Calculated properties

## spodiosite-type Ca2(AsO4)Cl
DFT (r2SCAN) results
ΔE_hull: 0.0 meV per atom
cohesive energy: 5.05 eV/atom
ρ_calc: 3.42 g/cm^3
experiment: density 3.42 g/cm³ (spodiosite type, orthorhombic, directly measured density)

## Fe5Ni6Cu in Cmmm
DFT (r2SCAN) results
site-resolved magnetic moment (Cu): 0.06 μB

## CaSc2Pd3 in P4/mmm
DFT (r2SCAN) results
lightness in the CIE L*a*b* color space: 75
a* value: 5
CIELAB b*: 12
chroma in the CIE L*a*b* colour space: 13

## Li3Nd2SmTe6 in C2/m
r2SCAN+rVV10 shifted to the HSE06 gap results
remark: 4f levels left out
calculated optical absorption onset relative to E_g: 1.24 eV
absorption threshold for vertical transitions at α = 10 μm⁻¹: 2.62 eV
direct absorption coefficient at 589 nm: 0.00 per μm
ideal solar cell efficiency for a 0.5 μm thick absorber with direct absorption only: 5.1 %

## Sr3UZr2N6 in C2/m
DFT (r2SCAN) results
maximum spin moment within an atomic sphere: 0.89 μB

## CaMg4Cu2 in Cmmm
DFT (r2SCAN) results
absorption cross section per unit volume of a small sphere in water from 400 to 700 nm: 20 μm²/μm³
absorption cross section per unit volume of a small sphere in water from 700 to 1350 nm: 1.7 μm²/μm³

## NiNb2O6 (nickel niobate) in P1
r2SCAN+U results
bulk modulus B_0: 165 GPa

## La4CS3 in P2/c
DFT (r2SCAN) results
ρλ along the worst axis: 33.9 ×10⁻¹⁶ Ω m²

## Ca2PbF8 in C2/m
DFT (r2SCAN) results
electron effective mass m*: 1.00 m_0

## Ca3PdIn3Ge2 in P-62m
DFT (r2SCAN) results
absorptive part of the interband relative permittivity at 3 eV: 14
absorptive part of the interband relative permittivity at 5 eV: 5.4

## Na2Co(AsO4)(CO3) in P2_1/m
hybrid DFT (HSE06) results
calculated minimum direct energy gap: 4.11 eV
calculated fundamental gap including spin–orbit effects: 4.04 eV

## Tl3Y2SbSe6 in C2/m
r2SCAN+rVV10 results
ΔE_hull: 3 meV per atom
cohesive energy: 4.10 eV/atom
ρ_calc: 6.73 g/cm^3
formation energy with SOC: -1.160 eV/atom

## RbMgAuS2 in Cmme
r2SCAN+rVV10 results
E_f: -1.18 eV/atom

## LaYIn6 in P4/mmm
DFT (r2SCAN) results
E_f: -0.56 eV/atom

## La4SnPTe2 in P2/m
r2SCAN+rVV10 results
⟨V_Bader⟩(La): 24.3 Å³
⟨V_Bader⟩(Sn): 42.7 Å³
⟨V_Bader⟩(P): 35.4 Å³
⟨V_Bader⟩(Te): 43.4 Å³

## Cu4Au4Al3 in I4/mmm
DFT (r2SCAN) results
bulk modulus B_0: 150 GPa